Calculated properties

We ran r2SCAN on C trapped at a vacancy of Ti in RuTi [Pm-3m] (C next to 4 Ru and 1 Ti) and found that its shortest C-Ru distance is 2.12 Å, its shortest C-Ti distance is 2.17 Å and its distance of C from the nearest ideal Ti site (a vacated one) is 1.09 Å.